rev-vdW-DF2 run on clean Ru(0001) single-crystal surface, ordered monolayer of the alkyne C20H38 (R-C≡CH → RCC* + ½ H2, R = octadecyl), surface density 3.97 molecules per nm², 1 in each cell (remark: this kind of calculation missed its lab check; such tilts were far too large) finished: tilt of the tails from the surface normal = 46 degrees
rev-vdW-DF2 run on clean W(110) single-crystal surface, ordered monolayer of the amine C12H27N (R-NH2 → RNH2*, R = dodecyl), surface density 4.72 molecules per nm², 1 in each cell (remark: this kind of calculation missed its lab check; such tilts were far too large) finished: tilt of the tails from the surface normal = 31 degrees